Computed values

crystal & case & theory & remark & result \\
\hline
AlN(0001) with 0.75 ML NH2 + 0.25 ML NH3 on the surface Al atoms & tris(acetylacetonato)ruthenium adsorbed, in-plane cell area 1.00 nm² & r2SCAN+rVV10 & crowded by its periodic images; the polar slab has an unscreened field & Δμ per cell on adsorption (positive for positive end outward) 0.05 e Å; ZPVE contribution to the adsorption energy 0.03 eV; entropy of adsorption in the harmonic approximation at 250 °C and 1 bar -241 J/(mol K) \\
Y-doped tetragonal (P42/nmc) Hf0.5Zr0.5O2 with Y on 6.25% of cation sites and compensating vacancies on 1.56% of O sites & epitaxial constraint: polar phase (001), biaxial strain +3%, orientation of lowest energy for this phase, 1 SQS, Hf15Zr15Y2O63 & HSE06 on r2SCAN+rVV10 geometries & the same calculation in r2SCAN+rVV10 missed its lab check; the tetragonal cell is distorted, and is tetragonal only on average & energy above the polar Pca2_1 film -17.0 meV per formula unit \\